Computed values

PbSi4C7 [P-6], on the lattice of GeSi4C7 by HSE06@PBE => theoretical smallest direct gap 0.810 eV
O9Pb2V3 [Cc] by PBE+U => largest spin moment on one atom 1.030 μB
HfLa2MnO6 [P4/mmm], external pressure of 6 GPa by MACE-MPA-0 (machine-learned potential) => volume 13 Å³ per atom
HfCl4 [P2/c], +2% uniaxial strain along [100], other dimensions held by PBE+D3(BJ) => mean distance to the nearest neighbour 2.378 Å, shortest distance from Cl to its first shell of neighbours 2.309 Å, longest distance from Cl to its first shell of neighbours 2.648 Å
TaVCN [P3m1], +3% biaxial strain in the (10-10) plane by PBEsol => theoretical band gap 0.0 eV
CaNbO6Sc2 [R32], external pressure of 9 GPa by PBEsol => density of states within about 0.2 eV of the Fermi level 0.448 states/eV per atom
KLaO6Ti2 [Fm-3m], in the KLaHf2O6 lattice by PBEsol+U => theoretical band gap 1.7 eV
NbO2 [I4_1/amd] by PBEsol => density of states within about 0.2 eV of the Fermi level 0.254 states/eV per atom, energy relative to the rutile structure 5.29 meV/atom